Calculated properties

According to HSE06 on r2SCAN geometries, a Ga atom (neighbours O at 1.84, 1.84, 1.86 and 1.88 Å; nearest metal Zn at 2.75 Å; 4.42 Å from the defect) at an O vacancy (charge +1; the missing O was bonded to 4 Zn; nearest metals Zn at 1.7 Å, Zn at 2.1 Å, Zn at 2.1 Å, Zn at 2.6 Å and Zn at 3.2 Å) in amorphous Ga-Zn-O with Ga:Zn = 1:2 (remark: not checked against measurements; a learned potential made the glass; this method's Ga and In couplings were 30 to 70% too small in two measured radicals; the isotropic part lacks core polarization; this form is never the stable one in HSE06) has an a_iso for ⁶⁹Ga of 110 MHz, a gallium-69 principal hyperfine value of least magnitude of 105 MHz, an intermediate-magnitude principal component of the gallium-69 hyperfine interaction of 105 MHz and a principal ⁶⁹Ga hyperfine coupling constant of largest magnitude of 119 MHz.
According to HSE06 on r2SCAN geometries, a Ga atom (neighbours O at 1.86, 1.87, 1.87 and 1.88 Å; nearest metal Ga at 3.04 Å; 2.17 Å from the defect) at an O vacancy holding one H (charge 0; as H on metal; the missing O was bonded to 3 Ga; nearest metals Ga at 1.7 Å, Ga at 1.9 Å, Ga at 2.2 Å, In at 3.1 Å and Ga at 3.4 Å) in amorphous In-Ga-O with In:Ga = 1:5 (remark: not checked against measurements; a learned potential made the glass; this method's Ga and In couplings were 30 to 70% too small in two measured radicals; the isotropic part lacks core polarization; this form is never the stable one in HSE06) has an a_iso for ⁶⁹Ga of 28.1 MHz, a gallium-69 principal hyperfine value of least magnitude of 27.6 MHz, an intermediate-magnitude principal component of the gallium-69 hyperfine interaction of 28.1 MHz and a principal ⁶⁹Ga hyperfine coupling constant of largest magnitude of 28.6 MHz.
According to HSE06 on r2SCAN geometries, a Ga atom (neighbours O at 1.83, 1.85, 1.86 and 1.88 Å; nearest metal Ga at 2.94 Å; 3.86 Å from the defect) at an O vacancy holding two H (charge +1; as one H on metal and a hydroxyl; the missing O was bonded to 3 Ga; nearest metals Ga at 1.9 Å, Ga at 1.9 Å, Ga at 2.5 Å, Ga at 3.3 Å and Ga at 3.5 Å) in amorphous-phase Ga2O3 (remark: not checked against measurements; a learned potential made the glass; this method's Ga and In couplings were 30 to 70% too small in two measured radicals; the isotropic part lacks core polarization; this form is never the stable one in HSE06) has an a_iso for ⁶⁹Ga of 100 MHz, a gallium-69 principal hyperfine value of least magnitude of 96.0 MHz, an intermediate-magnitude principal component of the gallium-69 hyperfine interaction of 96.0 MHz and a principal ⁶⁹Ga hyperfine coupling constant of largest magnitude of 107 MHz.
At the LAK on r2SCAN geometries level, a Ga atom (neighbours O at 1.86, 1.86 and 1.87 Å; H at 1.60 Å; nearest metal Zn at 2.84 Å; 1.6 Å from the defect) at an O vacancy holding two H (charge +1; as one H on metal and a hydroxyl; the missing O was bonded to 2 Ga and 2 Zn; nearest metals Zn at 1.7 Å, Ga at 1.9 Å, Ga at 2.3 Å, Zn at 2.5 Å and Ga at 3.4 Å) in amorphous indium gallium zinc oxide with an atomic ratio of In:Ga:Zn = 1:3:2 (remark: not checked against measurements; a learned potential made the glass; it may ionize in a larger cell; the isotropic part lacks core polarization; this form is never the stable one in HSE06) shows an a_iso for ⁶⁹Ga of 492 MHz, a gallium-69 principal hyperfine value of least magnitude of 474 MHz, an intermediate-magnitude principal component of the gallium-69 hyperfine interaction of 475 MHz and a principal ⁶⁹Ga hyperfine coupling constant of largest magnitude of 526 MHz.
According to DFT (r2SCAN), a Ga atom (neighbours O at 1.81, 1.82, 1.84 and 1.87 Å; nearest metal Ga at 3.04 Å; 6.08 Å from the defect) at an O vacancy holding one H (charge 0; as H on metal; the missing O was bonded to 3 Ga; nearest metals Ga at 1.5 Å, Ga at 2.0 Å, Ga at 2.7 Å, Zn at 2.8 Å and Zn at 3.4 Å) in amorphous Ga-Zn oxide (Ga:Zn = 2:1) (remark: not checked against measurements; a learned potential made the glass; this method's Ga and In couplings were 30 to 70% too small in two measured radicals; the isotropic part lacks core polarization; this form is never the stable one in HSE06) has an a_iso for ⁶⁹Ga of 85.3 MHz, a gallium-69 principal hyperfine value of least magnitude of 81.9 MHz, an intermediate-magnitude principal component of the gallium-69 hyperfine interaction of 82.6 MHz and a principal ⁶⁹Ga hyperfine coupling constant of largest magnitude of 91.4 MHz.
According to HSE06 on r2SCAN geometries, a Ga atom (neighbours O at 1.91, 1.95, 2.03 and 2.16 Å; nearest metal Ga at 2.86 Å; 2.02 Å from the defect) with the most spin in its sphere at an O vacancy (charge +1; the missing O was bonded to 2 Ga and 2 Zn; nearest metals Ga at 2.0 Å, Ga at 2.1 Å, Zn at 2.5 Å, Zn at 2.7 Å and Ga at 3.1 Å) in amorphous Ga-Zn oxide (Ga:Zn = 5:1) (remark: not checked against measurements; a learned potential made the glass; this method's Ga and In couplings were 30 to 70% too small in two measured radicals; the isotropic part lacks core polarization; this form is never the stable one in HSE06) has an a_iso for ⁶⁹Ga of 4117 MHz, a gallium-69 principal hyperfine value of least magnitude of 4065 MHz, an intermediate-magnitude principal component of the gallium-69 hyperfine interaction of 4070 MHz and a principal ⁶⁹Ga hyperfine coupling constant of largest magnitude of 4215 MHz.
At the HSE06 on r2SCAN geometries level, a Ga atom (neighbours O at 1.82, 1.87, 1.89 and 1.90 Å; nearest metal Zn at 2.88 Å; 5.29 Å from the defect) at an O vacancy holding one H (charge 0; as H on metal; the missing O was bonded to 2 Ga and 2 Zn; nearest metals Ga at 1.7 Å, Zn at 2.5 Å, Ga at 2.9 Å, In at 3.3 Å and Zn at 3.5 Å) in low-density amorphous structure of InGaZnO4 at 5.24 grams per cubic centimetre (remark: not checked against measurements; a learned potential made the glass; this method's Ga and In couplings were 30 to 70% too small in two measured radicals; the isotropic part lacks core polarization; this form is never the stable one in HSE06) shows an a_iso for ⁶⁹Ga of 46.8 MHz, a gallium-69 principal hyperfine value of least magnitude of 44.2 MHz, an intermediate-magnitude principal component of the gallium-69 hyperfine interaction of 45.0 MHz and a principal ⁶⁹Ga hyperfine coupling constant of largest magnitude of 51.3 MHz.
At the HSE06 on r2SCAN geometries level, a Ga atom (neighbours O at 1.91, 1.94, 1.94, 1.94 and 2.03 Å; nearest metal Ga at 2.87 Å; 2.43 Å from the defect) at an O vacancy (charge +1; the missing O was bonded to 2 Ga; nearest metals Ga at 1.9 Å, Ga at 2.4 Å, Zn at 2.7 Å, Ga at 2.9 Å and Zn at 3.0 Å) in amorphous indium gallium zinc oxide with an atomic ratio of In:Ga:Zn = 1:4:1 (remark: not checked against measurements; a learned potential made the glass; this method's Ga and In couplings were 30 to 70% too small in two measured radicals; the isotropic part lacks core polarization; this form is never the stable one in HSE06) shows an a_iso for ⁶⁹Ga of 62.0 MHz, a gallium-69 principal hyperfine value of least magnitude of 55.7 MHz, an intermediate-magnitude principal component of the gallium-69 hyperfine interaction of 56.0 MHz and a principal ⁶⁹Ga hyperfine coupling constant of largest magnitude of 74.3 MHz.